Simulation summary

rutile TiO2 [P42/mnm], interstitial Mo by r2SCAN (remark: the guest may have taken a host atom's site) => net atomic charge of Mo from Bader analysis, defect charge state +4 2.50 e
MgZnO2 [Pmc21], molybdenum replacing magnesium, chemically ordered alloy by r2SCAN => net atomic charge of Mo from Bader analysis, defect charge state +4 2.74 e, net atomic charge of Mo from Bader analysis, defect charge state +3 2.46 e, net atomic charge of Mo from Bader analysis, defect charge state +2 2.16 e